Computed values

Nb2CuAl (Pmmm), -0.5% biaxial strain in the (001) plane by PBEsol → atomic volume 15.4 Å³/atom
Ta2WOs (Fm-3m) by PET-OMat-S (machine-learned potential) → bulk modulus B 266 GPa